Calculated properties

We ran r2SCAN with HSE06 band edges on a native nitrogen interstitial (N(i)) in ScWN3 in P21/m (remark: further charges may be stable) and found that its (+/3+) thermodynamic transition level above the valence band edge is 1.00 eV, its (+/3+) thermodynamic transition level below the conduction band edge is 1.58 eV, its (0/+) thermodynamic transition level above the valence band edge is 1.52 eV, its donor ionization energy (0/+) is 1.07 eV, its acceptor ionization energy (−/0) is 2.28 eV and its (−/0) thermodynamic transition level below the conduction band edge is 0.31 eV.

We ran HSE on a native selenium interstitial (Se(i)) in ordered Mg0.5Cd0.5Se in P3m1 and found that its (+/2+) thermodynamic transition level above the valence band edge is 0.30 eV, its (+/2+) thermodynamic transition level below the conduction band edge is 2.07 eV, its (0/+) thermodynamic transition level above the valence band edge is 0.40 eV, its donor ionization energy (0/+) is 1.96 eV, its (2−/0) thermodynamic transition level above the valence band edge is 2.22 eV and its (2−/0) thermodynamic transition level below the conduction band edge is 0.14 eV.

When a lithium atom occupying a zinc lattice site (Li(Zn)) in ZnGa2SiAs4 in I-42m is calculated with DD-RSH-CAM, the acceptor ionization energy (−/0) is 0.02 eV and the (−/0) thermodynamic transition level below the conduction band edge is 1.77 eV.

We ran DD-RSH-CAM on an arsenic monovacancy (V(As)) in MgZn2(AsO4)2 in P21/c (remark: further charges may be stable) and found that its (3−/2−) thermodynamic transition level above the valence band edge is 5.73 eV, its (3−/2−) thermodynamic transition level below the conduction band edge is 1.67 eV, its (5−/3−) thermodynamic transition level above the valence band edge is 6.44 eV and its (5−/3−) thermodynamic transition level below the conduction band edge is 0.96 eV.

We ran HSE on Dy on Zr's site in Mg6ZrO8 in Fm-3m (remark: further charges may be stable; The perfect crystal gains by a distortion that a defect or a carrier set off in another calculation, so it is probably unstable at 0 K, and these numbers are for the undistorted form; 4f levels left out) and found that its acceptor ionization energy (−/0) is 1.10 eV and its (−/0) thermodynamic transition level below the conduction band edge is 5.12 eV.

We ran HSE on a nickel atom occupying a titanium lattice site (Ni(Ti)) in tetragonal BaTiO3 in P4mm (remark: further charges may be stable; By its imaginary polar vibration the perfect crystal would distort at 0 K, and these numbers are for the undistorted form) and found that its (2−/0) thermodynamic transition level above the valence band edge is 0.40 eV and its (2−/0) thermodynamic transition level below the conduction band edge is 2.95 eV.

When a lithium atom occupying a cadmium lattice site (Li(Cd)) in ordered CdSe0.25S0.75 in R3m (site 3a at 0 0 0.75) is calculated with r2SCAN+rVV10 with HSE06 band edges, the acceptor ionization energy (−/0) is 0.13 eV and the (−/0) thermodynamic transition level below the conduction band edge is 1.58 eV.

We ran HSE on a copper atom occupying a zinc lattice site (Cu(Zn)) in wurtzite ZnO in P63mc and found that its (0/+) thermodynamic transition level above the valence band edge is 0.19 eV and its donor ionization energy (0/+) is 2.34 eV.

When S vacancy in InAsS4 in I-4 is calculated with r2SCAN+rVV10 with HSE06 band edges, the (+/2+) thermodynamic transition level above the valence band edge is 0.64 eV, the (+/2+) thermodynamic transition level below the conduction band edge is 2.29 eV, the (0/+) thermodynamic transition level above the valence band edge is 0.65 eV, the donor ionization energy (0/+) is 2.29 eV, the acceptor ionization energy (−/0) is 2.13 eV and the (−/0) thermodynamic transition level below the conduction band edge is 0.81 eV.

When Ni on Zn's site in ZnSb2O4 in P42/mbc is calculated with HSE, the (0/+) thermodynamic transition level above the valence band edge is 0.40 eV and the donor ionization energy (0/+) is 3.22 eV.

We ran r2SCAN with HSE06 band edges on an oxygen monovacancy (V(O)) in TiGe2O6 in C2/c (site 8f at 0.14 0.23 0.24) and found that its (0/2+) thermodynamic transition level above the valence band edge is 3.16 eV, its (0/2+) thermodynamic transition level below the conduction band edge is 1.97 eV, its acceptor ionization energy (−/0) is 4.24 eV and its (−/0) thermodynamic transition level below the conduction band edge is 0.88 eV.

We ran r2SCAN with HSE06 band edges on a native beryllium interstitial (Be(i)) in Zn3BeO4 in Pmn21 (remark: further charges may be stable) and found that its (+/2+) thermodynamic transition level above the valence band edge is 3.26 eV, its (+/2+) thermodynamic transition level below the conduction band edge is 0.22 eV and its donor ionization energy (0/+) is 0.06 eV.

When Sr on Hf's site in Sr2Hf3O8 in C2/m (site 4h at 0 0.26 0.5) is calculated with r2SCAN with HSE06 band edges, the (2−/−) thermodynamic transition level above the valence band edge is 1.72 eV and the (2−/−) thermodynamic transition level below the conduction band edge is 4.23 eV.

When Ba vacancy in BaAgScSe3 in P21/m is calculated with HSE, the acceptor ionization energy (−/0) is 0.03 eV, the (−/0) thermodynamic transition level below the conduction band edge is 1.39 eV, the (2−/−) thermodynamic transition level above the valence band edge is 0.11 eV and the (2−/−) thermodynamic transition level below the conduction band edge is 1.30 eV.

When a native oxygen interstitial (O(i)) in Ba2Bi2O5 in P21/c is calculated with r2SCAN with HSE06 band edges (remark: further charges may be stable), the (2−/0) thermodynamic transition level above the valence band edge is 1.42 eV and the (2−/0) thermodynamic transition level below the conduction band edge is 1.52 eV.

We ran DD-RSH-CAM on a silicon atom occupying a gallium lattice site (Si(Ga)) in AgMgGaF6 in P-31c (remark: further charges may be stable) and found that its (−/+) thermodynamic transition level above the valence band edge is 7.74 eV and its (−/+) thermodynamic transition level below the conduction band edge is 0.89 eV.

When an interstitial gold atom (Au(i)) in anatase (TiO2) is calculated with r2SCAN with HSE06 band edges (remark: further charges may be stable), the (+/3+) thermodynamic transition level above the valence band edge is 2.36 eV and the (+/3+) thermodynamic transition level below the conduction band edge is 1.27 eV.

We ran HSE on interstitial H in LaZn3As3 in Pnma and found that its (0/+) thermodynamic transition level above the valence band edge is 0.44 eV and its donor ionization energy (0/+) is 0.00 eV.

We ran HSE on Ag on Ti's site in Ag2Ti4O9 in C2/m (site 4i at 0.3 0 0.61) and found that its (3−/2−) thermodynamic transition level above the valence band edge is 0.83 eV and its (3−/2−) thermodynamic transition level below the conduction band edge is 2.34 eV.

We ran HSE on interstitial Ca in Sr3CaO4 in Cmmm (remark: further charges may be stable) and found that its (+/2+) thermodynamic transition level above the valence band edge is 4.72 eV, its (+/2+) thermodynamic transition level below the conduction band edge is 0.09 eV, its (0/+) thermodynamic transition level above the valence band edge is 4.79 eV and its donor ionization energy (0/+) is 0.02 eV.

We ran r2SCAN with HSE06 band edges on Ge vacancy in MgGeN2 in Cm (site 2a at 0.75 0 0.27) (remark: further charges may be stable) and found that its (2−/−) thermodynamic transition level above the valence band edge is 2.16 eV, its (2−/−) thermodynamic transition level below the conduction band edge is 0.60 eV, its (3−/2−) thermodynamic transition level above the valence band edge is 2.31 eV and its (3−/2−) thermodynamic transition level below the conduction band edge is 0.45 eV.

We ran HSE on an oxygen atom occupying a selenium lattice site (O(Se)) in cubic RuSe2 (remark: further charges may be stable) and found that its (0/3+) thermodynamic transition level above the valence band edge is 0.07 eV and its (0/3+) thermodynamic transition level below the conduction band edge is 1.19 eV.

When a magnesium atom occupying an indium lattice site (Mg(In)) in wolframite-type InVO4 is calculated with DD-RSH-CAM, the (0/+) thermodynamic transition level above the valence band edge is 1.09 eV, the donor ionization energy (0/+) is 2.78 eV, the acceptor ionization energy (−/0) is 1.48 eV and the (−/0) thermodynamic transition level below the conduction band edge is 2.39 eV.

We ran HSE on an interstitial hydrogen atom (H(i)) in ordered Ga0.25Al0.75P in P-43m and found that its (−/+) thermodynamic transition level above the valence band edge is 1.35 eV and its (−/+) thermodynamic transition level below the conduction band edge is 0.96 eV.

We ran HSE on an aluminum monovacancy (V(Al)) in Sr2TbAlSe5 in Cmc21 (remark: further charges may be stable; 4f levels left out) and found that its (−/+) thermodynamic transition level above the valence band edge is 0.96 eV, its (−/+) thermodynamic transition level below the conduction band edge is 1.50 eV, its (3−/−) thermodynamic transition level above the valence band edge is 1.63 eV and its (3−/−) thermodynamic transition level below the conduction band edge is 0.83 eV.

We ran r2SCAN+rVV10 with HSE06 band edges on a boron atom occupying a silicon lattice site (B(Si)) in Sr2GaSiP in P21/m and found that its acceptor ionization energy (−/0) is 0.33 eV and its (−/0) thermodynamic transition level below the conduction band edge is 0.11 eV.

We ran DD-RSH-CAM on a lithium atom occupying a magnesium lattice site (Li(Mg)) in MgBe2S3 in Cc and found that its (−/+) thermodynamic transition level above the valence band edge is 1.16 eV and its (−/+) thermodynamic transition level below the conduction band edge is 3.71 eV.

We ran r2SCAN+rVV10 with HSE06 band edges on a dysprosium atom occupying a mercury lattice site (Dy(Hg)) in α-HgS (remark: 4f levels left out) and found that its (−/+) thermodynamic transition level above the valence band edge is 2.01 eV and its (−/+) thermodynamic transition level below the conduction band edge is 0.20 eV.

We ran HSE on a nitrogen atom occupying a sulfur lattice site (N(S)) in MgCd2S3 in Imm2 (site 2b at 0 0.5 0.27) (remark: further charges may be stable) and found that its (2+/3+) thermodynamic transition level above the valence band edge is 0.10 eV, its (2+/3+) thermodynamic transition level below the conduction band edge is 2.68 eV, its (+/2+) thermodynamic transition level above the valence band edge is 0.59 eV, its (+/2+) thermodynamic transition level below the conduction band edge is 2.19 eV, its (−/+) thermodynamic transition level above the valence band edge is 0.81 eV and its (−/+) thermodynamic transition level below the conduction band edge is 1.97 eV.

When interstitial H in β-B2O3 in Cmc21 is calculated with r2SCAN with HSE06 band edges, the (−/+) thermodynamic transition level above the valence band edge is 5.30 eV and the (−/+) thermodynamic transition level below the conduction band edge is 5.34 eV.

When Ca vacancy in CaMg2Bi2 in P-3m1 is calculated with HSE, the acceptor ionization energy (−/0) is 0.01 eV, the (−/0) thermodynamic transition level below the conduction band edge is 1.10 eV, the (2−/−) thermodynamic transition level above the valence band edge is 0.06 eV and the (2−/−) thermodynamic transition level below the conduction band edge is 1.06 eV.

When Sr on Ag's site in AgCd2GaS4 in I-42m is calculated with HSE, the (0/+) thermodynamic transition level above the valence band edge is 2.07 eV and the donor ionization energy (0/+) is 0.03 eV.